Simulation summary

| crystal | space group | case | functional | remark | result | experimental value |
|---|---|---|---|---|---|---|
| corundum-type gallium oxide | - | - | DD-r2SCANH | - | calculated width of the largest electronic gap close to E_F 5.854 eV; calculated HOMO-LUMO energy gap ΔE_HL 5.854 eV | band gap = 5.1 eV (α, corundum) |
| trigonal Hg5ZnS6 | P3m1 | neutral vacant sulfur site (Va(S)) (site 2 of 6), supercell of 36 atoms | PBEsol | - | calculated width of the largest electronic gap close to E_F 0.217 eV; calculated HOMO-LUMO energy gap ΔE_HL 0.217 eV | - |
| tetragonal Ti4Ga5Sn | P4/m | (110) surface, film thickness 13.4 Å | HSE06 | - | work function 3.57 eV | - |
| CuHg2GaSe4 | I-4 | Sn substituting for Ga, 1 in 5 | r2SCAN | - | ΔE_sub 1.40 eV | - |
| Zr3Ti3FeSe2 | P31m | - | r2SCAN | - | electronic density of states near the Fermi level (within about 0.4 eV) 0.709 states/eV per atom | - |
| trigonal WCoNi2Si5 | P3m1 | (11-20) surface, film thickness 3.7 Å | r2SCAN | - | surface energy 1.83 J/m2 | - |
| Heusler TiPd2Sn | - | (110) surface, film thickness 6.8 Å | PET-MAD-S 1.6 (machine-learned potential) | - | surface energy 1.30 J/m2 | - |
| WTiMo2S8 | Pmm2 | neutral S vacancy (next to 2 Mo and 1 W), 24-atom cell, from the pure elements | r2SCAN+D3(BJ) | - | E_form 3.60 eV | - |
| tetragonal SrZn2GeSi | I4mm | neutral germanium-on-silicon antisite (Ge(Si)), 25-atom supercell, elemental reference states | optB88-vdW | doubtful: it includes the strain energy of another functional's geometry | E_form -0.10 eV | - |
| BaSbO3 | C2/m | - | r2SCAN | doubtful | conduction-band effective mass 0.27 m_0 | - |
| tetragonal PtAu4 | I4/m | neutral gold-on-platinum antisite (Au(Pt)), supercell of 30 atoms | r2SCAN+rVV10 | - | electronic density of states near the Fermi level (within about 0.4 eV) 0.308 states/eV per atom | - |
| hexagonal YCoGa | P-62m | (10-10) surface, film thickness 17.9 Å | HSE12s | doubtful: it includes the strain energy of another functional's geometry | surface energy 1.47 J/m2 | - |
| Fe3Al4 | I4/mmm | - | PBEsol | - | volume per atom 12.4 A^3/atom | - |
| tetragonal Pt6PdSn | P4/mmm | silicon-for-tin substitution (Si(Sn)), 1/4 substitution | r2SCAN+SOC | - | electronic density of states near the Fermi level (within about 0.4 eV) 0.906 states/eV per atom | - |
| ZnIn7 | Fm-3m | Ni substituting for Zn, 1 in 4 | HSE06 | - | electronic density of states near the Fermi level (within about 0.4 eV) 0.457 states/eV per atom | - |
| Nb4Mo | I4/m | (110) surface, 10.3 Å film | TASK | - | work function 3.20 eV | - |